Calculated properties

r2SCAN, averaged at 300 K, over all directions predicts that chalcopyrite CuAlS2 has a ⟨mh*⟩ of 1.53 mₑ. In the lab, CuAlS2 (I-42d) shows a hole mass of 1.1 m_e (single crystal, heavy holes, topmost valence band V1, from exciton translation mass 1.0-1.3, exciton reflectivity analysis). DFT-r2SCAN gives the (120) InAl4Sb5 surface (space group I-4) an ionization potential (IP) of 5.0 eV. DFT-r2SCAN gives LiGdS2 (space group R-3m) a D_calc of 4.53 g cm⁻³, a signed distance to the hull of all other phases (positive above) of -34 meV atom⁻¹ and a cohesive energy Ec of 4.94 eV/atom. DFT-r2SCAN predicts that the (110) B2 GdRh surface (remark: on (110), next to Gd and Rh) has a final-state energy for CH4 dissociation onto adjacent sites (r2SCAN) of -0.86 eV. the study of adsorption in HSE06+D4 (starting from r2SCAN+rVV10's structures) gives the (111) antifluorite Mg2Ge surface (space group Fm-3m) an E_ads(O) from HSE06+D4 of 0.12 eV. DFT-r2SCAN predicts that BaSrMgTeO6 (space group F-43m) has a volume per atom of 13 Å³ per atom. r2SCAN+U+rVV10 predicts that BaPr2NiO5 (space group Immm) (remark: 4f levels left out) has a calculated smallest direct gap of 2.64 eV and a calculated electronic band gap Eg with SOC included of 2.46 eV. DFT-r2SCAN gives dilute-limit Ge incorporation in Hf3Si2 (space group P4/mbm) an enthalpy of solution of Ge substituting for Si of -1.10 eV, a ΔH_sol(Ge on Si site) at saturation of 0.02 eV, a volume change per Ge atom substituting for Si of 2.0 Å^3 and an Eb(Ge_Si–vacancy) of 0.23 eV. DFT-r2SCAN gives ZnPtF6 (space group R-3) a net magnetization of 0.0 Bohr magnetons per atom. DFT-r2SCAN gives a neutral O vacancy in CaNiPd3O8 (space group R-3m) (in the oxygen-rich limit) a defect formation energy of 1.9 eV. r2SCAN+rVV10 gives the (101) tetragonal scheelite BiVO4 surface a γ_surf of 0.6 J/m^2. DFT-HSE06 gives HgHfF6 (space group R-3) a calculated smallest direct gap of 6.26 eV. DFT-HSE06 predicts that In3GeO6 (space group R-3) has a calculated smallest direct gap of 2.20 eV. DFT-r2SCAN gives BaMg5Ga2 (space group Immm) a K0 of 39 GPa. DFT-r2SCAN predicts that Sr3In2O6 (space group Pmc21) has a formation energy of -2.4 eV/atom. DFT-r2SCAN gives the (011) surface of CaMg2Rh (space group Pnma) an E_vac − EF of 2.8 eV. HSE06 (on a learned potential's structures, which DFT didn't relax again where its forces were small, with any size correction from that potential's own relaxations, and in HSE06's lattice) predicts that Fe2WO6 (space group P42/mnm) (ion: O, by: vacancy, directions: 1) has a V_O hopping barrier E_mig for the easiest percolating pathway at the HSE06 level of 1.23 eV. the study of a defect (r2SCAN+rVV10, against HSE06's band edges) gives H in an interstitial position in Pb2Ti3O8 (space group C2/m) a defect formation energy E_f (EF at midgap, most favorable chemical potentials) of 0.61 eV. r2SCAN+rVV10 predicts that the (001) In31OsTe16S32 surface (space group Cm) has a γ_surf of 0.6 J/m^2. DFT-r2SCAN gives C in an interstitial position in Sc5S7 (space group C2/m) a binding energy (BE) of one additional C atom of -3.03 eV, a relaxation volume Ω_rel of an interstitial carbon atom of 15.0 Å^3 and a change in total magnetic moment of the cell on adding one C atom of 0.00 Bohr magnetons. r2SCAN+rVV10 gives eta-Ti4Zn2N a volume per atom of 14 Å³ per atom. DFT-r2SCAN gives SrPrCu2Ge2 (space group P-3m1) a D_calc of 6.21 g cm⁻³, a signed distance to the hull of all other phases (positive above) of -6 meV atom⁻¹ and a density of states at the Fermi level of 0.32 per eV per atom. DFT-r2SCAN gives Mg3HfCu8 (space group P3m1) a mean formation energy of a set of vacancies of 1.15 eV. DFT-r2SCAN predicts that the (001) TaCoNi2 surface (space group Amm2) has a γ_surf of 2.6 J/m^2.